DFT results

- Sn2AuNi9 (P4/mmm): PBEsol+SOC total magnetic moment per atom 0.1 μB per atom
- anorpiment (As2S3) (P-1), at 0.5 GPa: r2SCAN+D3(BJ) harmonic average of the effective mass of holes over crystal directions 1.265 m₀, median photon energy of the optical transitions 5.317 eV